Compound  Space group  System  Functional  Remark  Result
β-Si₃N₄  -  O-Hf pair (Oᵢ–Hf(Si)), charge 0, atom: N with 1 O at 1.49 Å, 2 Si at 1.76 Å and 1 Hf at 2.15 Å, 1.5 Å from the defect  HSE06 ΔSCF on r2SCAN geometries  such values missed their lab check  core-level N 1s binding-energy shift (relative to the same site in the perfect crystal) 1.98 eV; core-level N 1s binding-energy shift (relative to the mean over N's sites in the perfect crystal) 2.08 eV
clean (110) face of TiO₂ in the rutile structure  -  N atom (in NH2; bonded to 2 H, and to Ti of the surface; accepting an H bond from O) of the adsorbed product of the step NH3 → NH2* + H* (NH3 dissociates at a bond to H), adsorbate coverage of 0.87 per nm²  HSE06 ΔSCF on r2SCAN+rVV10 geometries  not checked against measurements; the product may have lower forms  core-level N 1s binding-energy shift (relative to N bonded to 3 H in gaseous NH3) -1.92 eV
hydroxylated α-Al2O3(0001), with 5.1 terminal OH and 5.1 bridging OH per nm²  -  N atom (in C9H17N2Zr; bonded to 2 C and Zr; one of 2 alike) of the adsorbed product of the step O-H* + ZrCp(NMe2)3 → O-Zr(C5H5)(NMe2)2* + HNMe2, coverage 0.73 per nm²  PBEsol ΔSCF on r2SCAN+rVV10 geometries  not checked against measurements; the product may have lower forms  core-level N 1s binding-energy shift (relative to N bonded to 2 C and Zr in gaseous ZrCp(NMe2)3, a mean over 3 such atoms) 1.02 eV
wurtzite AlN  P63mc  Zn on Al's site next to Zr on Al's site, charge 0, atom: N with 2 Al at 1.86 Å, 1 Zr at 2.01 Å and 1 Zn at 2.06 Å, 2.0 Å from the defect  r2SCAN ΔSCF  such values missed their lab check  core-level N 1s binding-energy shift (relative to the perfect crystal) -0.27 eV; initial-state part of the N 1s shift (relative to the perfect crystal) 0.10 eV; final-state (screening) part of the N 1s shift (relative to the perfect crystal) -0.37 eV
α-cristobalite SiO2(101) with 4.9 single silanols per nm²  -  N atom (in Cl2H2NV; bonded to 2 H and V; donating an H bond to O) of the adsorbed product of the step O-VCl3* + NH3 → O-VCl2(NH2)* + HCl (earlier: VCl4 binds at O-H and loses Cl as HCl), coverage 0.61 per nm²  r2SCAN ΔSCF on r2SCAN+rVV10 geometries  not checked against measurements; the product may have lower forms  core-level N 1s binding-energy shift (relative to N bonded to 3 H in gaseous NH3) -1.45 eV; initial-state part of the N 1s shift (relative to N bonded to 3 H in gaseous NH3) 1.35 eV; final-state (screening) part of the N 1s shift (relative to N bonded to 3 H in gaseous NH3) -2.80 eV
HfO₂ (amorphous, 6.7 surface OH per nm²)  -  N atom (in C9H17N2Zr; bonded to 2 C and Zr, and to Hf of the surface) of the adsorbed product of the step O-H* + ZrCp(NMe2)3 → O-Zr(C5H5)(NMe2)2* + HNMe2, adsorbate coverage of 0.84 per nm²  r2SCAN ΔSCF on r2SCAN+rVV10 geometries  not checked against measurements; one small patch, and a learned potential made the glass; the product may have lower forms  core-level N 1s binding-energy shift (relative to N bonded to 2 C and Zr in gaseous ZrCp(NMe2)3, a mean over 3 such atoms) -0.50 eV; initial-state part of the N 1s shift (relative to N bonded to 2 C and Zr in gaseous ZrCp(NMe2)3, a mean over 3 such atoms) 0.35 eV; final-state (screening) part of the N 1s shift (relative to N bonded to 2 C and Zr in gaseous ZrCp(NMe2)3, a mean over 3 such atoms) -0.85 eV
bare GaN(10-10)  -  N atom (bonded to 2 C and Sn; one of 2 alike) of intact adsorbed Sn(NMe2)4, coverage 1.01 per nm²  HSE06 ΔSCF on r2SCAN+rVV10 geometries  not checked against measurements  core-level N 1s binding-energy shift (relative to N bonded to 2 C and Sn in gaseous Sn(NMe2)4) -0.40 eV
clean Mo(110)  -  N atom (bonded to H, and to 3 Mo of the surface) of intact adsorbed NH, adsorbate coverage of 0.89 per nm²  r2SCAN ΔSCF on r2SCAN+rVV10 geometries  not checked against measurements  core-level N 1s binding-energy shift (relative to N bonded to 3 H in gaseous NH3, after adding the adsorbate-free surface's work function) -3.64 eV; initial-state part of the N 1s shift (relative to N bonded to 3 H in gaseous NH3, after adding the adsorbate-free surface's work function) 1.53 eV; final-state (screening) part of the N 1s shift (relative to N bonded to 3 H in gaseous NH3, after adding the adsorbate-free surface's work function) -5.17 eV
Si₃N₄ on (001) silicon  -  N atom (bonded to 1 H at 1.01 Å and 2 Si at 1.72 to 1.73 Å; bonded to the added H; 0.4 Å into the amorphous Si3N4 from the interface) at interstitial H (charge 0; spin moment 1 μB; 0.3 Å into the Si from the interface) in a stack  HSE06 ΔSCF  atoms' shifts narrowly missed their lab check; one small model of the interface; the mean of any spin-split line; the H stays a proton, with its electrons on the stack's own atoms  core-level N 1s binding-energy shift (relative to the same atom without the defect) 0.20 eV
Ru(0001) surface with a monolayer of hydrogen adsorbed at fcc hollow sites  -  N atom (in C11H24HfN3, which has no bond to the surface; bonded to H, 2 C and Hf) of reacted HfCp(NMe2)3 (turned into C11H24HfN3 (with H from the slab, with no bond to the surface)), adsorbate coverage of 0.99 per nm²  PBEsol ΔSCF on r2SCAN+rVV10 geometries  not checked against measurements; other products may be lower; the hole is probably overscreened in this small cell; a charge-transfer final state, so the main line may lie higher  core-level N 1s binding-energy shift (relative to N bonded to 2 C and Hf in gaseous HfCp(NMe2)3, a mean over 3 such atoms, after adding the adsorbate-free surface's work function) 2.79 eV
Si₃N₄/GaN stack with interfaces on the polar GaN faces  -  N atom (bonded to 3 Si at 1.71 to 1.83 Å; 4.8 Å from the defect's centre; 5.3 Å into the amorphous Si3N4 from the interface at the N face (000-1) of GaN) at an N vacancy (charge -1; 5.1 Å into the amorphous Si3N4 from the interface at the Ga face (0001) of GaN) in a stack  r2SCAN ΔSCF on HSE06 geometries  atoms' shifts narrowly missed their lab check; one small model of the interface; includes a wider rearrangement of the stack; atoms move off their sites; a lower structure may be missing  core-level N 1s binding-energy shift (relative to the same atom without the defect) -0.44 eV
Si(100)-(2×1) with one OH and one H coadsorbed on each dimer in a non-alternating arrangement along the row  -  N atom (in a molecule with no bond to the surface; bonded to 2 C and Hf; one of 3 alike) of intact adsorbed HfCp(NMe2)3, adsorbate coverage of 0.85 per nm²  r2SCAN ΔSCF on r2SCAN+rVV10 geometries  not checked against measurements; the surface is metastable, as it has a lower form  core-level N 1s binding-energy shift (relative to N bonded to 2 C and Hf in gaseous HfCp(NMe2)3, a mean over 3 such atoms) 0.07 eV; initial-state part of the N 1s shift (relative to N bonded to 2 C and Hf in gaseous HfCp(NMe2)3, a mean over 3 such atoms) 0.94 eV; final-state (screening) part of the N 1s shift (relative to N bonded to 2 C and Hf in gaseous HfCp(NMe2)3, a mean over 3 such atoms) -0.87 eV